Simulation summary

BaZn₂(PO₄)₂ (P2₁/c)
functional: r²SCAN
second-order elastic constant C46: -7.0 GPa